DFT results

[r²SCAN] Co substituting for Rh at the coincidence interface of RhAl(110) with O-terminated α-quartz SiO2(0001), substituting for Rh 1.4 Å from the interface plane, one solute atom per 1.25 nm², matched at 10:6 surface cells, rotated by 0°, SiO2 strained by 0.9% and -1.1% (remark: not checked against measurements; an idealized interface, with no sites tried inside the SiO2; the partner has distorted): segregation energy E_seg (zero: solute substituting in bulk RhAl, negative: bound) = -0.04 eV